Simulation summary

We ran DFT-r2SCAN on Pd at the coincidence-site interface formed by Cu(111) and wurtzite-type AlN(000-1) with N termination (areal solute density 1/0.72 nm⁻², commensurate 13:9 surface cells, θ = 13.9°, ε(AlN) = -2.2%, -2.2%) (remark: not checked against measurements; an idealized interface, with no sites tried inside the AlN; the cell's two interfaces act on each other across the thin layer) and found that its E_seg,min (from a bulk Cu substitutional site, negative if bound) is -0.05 eV.
When Au at the Σ11 (113)[1-10] symmetric tilt grain boundary in fcc Cu (one solute atom per 0.85 nm²) is calculated with RPBE (remark: the same calculation in r2SCAN missed its lab check), the E_seg,min (from a bulk Cu substitutional site, negative if bound) is -0.20 eV.
When chlorine at the coincidence-lattice interface of copper (111) with the oxygen-terminated (0001) face of α-phase Al2O3 (most open Cu site, solute density 1/0.72 nm⁻², coincidence cell 13:4, twist 13.9°, ε(Al2O3) = -4.2%, -4.2%) is calculated with DFT-r2SCAN (remark: not checked against measurements; an idealized interface, with no sites tried inside the Al2O3; the host has moments that may be an artifact), the segregation energy relative to a substitutional site in bulk Cu (negative = favorable segregation) is -0.73 eV.
When Bi at the coincidence interface of Cu(111) with Ti(0001) (one solute atom per 0.66 nm², matched at 4:3 surface cells, rotated by 30°, Ti strained by -0.6% and -0.6%) is calculated with DFT-r2SCAN (remark: not checked against measurements; an idealized interface, with no sites tried inside the Ti), the E_seg,min (from a bulk Cu substitutional site, negative if bound) is -0.42 eV.
We ran DFT-r2SCAN on argon at the coincidence-lattice interface of copper (111) with the nitrogen-terminated (111) face of TiN (substituting on the most compressed Cu site, one solute atom per 0.66 nm², matched at 4:3 surface cells, rotated by 30°, TiN strained by -2.4% and -2.4%) (remark: not checked against measurements; an idealized interface, with no sites tried inside the TiN) and found that its segregation energy relative to a substitutional site in bulk Cu (negative = favorable segregation) is -0.34 eV.
We ran RPBE on Ga at the coincidence interface of Cu(111) with bcc Ta(110) (0.78 nm² of interface per solute atom, supercell with 14:10 surface cells, rotation angle 10.2°, in-plane strains in Ta of 3.1% and -2.7%) (remark: not checked against measurements; an idealized interface, with no sites tried inside the Ta) and found that its E_seg,min (from a bulk Cu substitutional site, negative if bound) is -0.17 eV.
We ran DFT-r2SCAN on F at the Cu(111)/C-terminated 3C-SiC(-1-1-1) coincidence interface (solute at an Cu site, 1.5 Å from the interface plane, 0.72 nm² of interface per solute atom, matching 13:9 surface unit cells, rotated 13.9°, SiC at -1.4% and -1.4% strain) (remark: not checked against measurements; an idealized interface, with no sites tried inside the SiC) and found that its segregation energy relative to a substitutional site in bulk Cu (negative = favorable segregation) is -0.24 eV.
When Mn at the coincidence interface of Cu(111) with Ta-terminated rock-salt TaN(111) (one solute atom per 0.72 nm², matched at 13:9 surface cells, rotated by 13.9°, TaN strained by -2.3% and -2.3%) is calculated with RPBE (remark: not checked against measurements; an idealized interface, with no sites tried inside the TaN; the partner has distorted), the E_seg,min (from a bulk Cu substitutional site, negative if bound) is -0.11 eV.